First-principles data

- IrWO₄ in No. 65: BLYP D(E) averaged from about 0.2 eV below to about 0.2 eV above EF 0.282 states/eV per atom
- Si₅C₃Ge₂ in No. 119, N dopant on a C site (N_C) (site 1 of 2), 16.7% N-doped: PBEsol a-axis length 3.359 Å, cell parameter along the c axis 24.54 Å, average nearest-neighbor distance at the 4-coordinate dopant site 1.940 Å, change in average atomic volume 0.442 %
- titanium dioxide in No. 62: PBE a-axis length 5.981 Å, b-axis length 3.773 Å, cell parameter along the c axis 9.065 Å
- SnSSe in No. 156, neutral Se-site vacancy (V_Se) (site 1 of 4), 36-atom host supercell, chemical potentials taken from the elemental phases: r2SCAN (remark: doubtful: it includes the strain energy of another functional's geometry) formation energy E_f 1.44 eV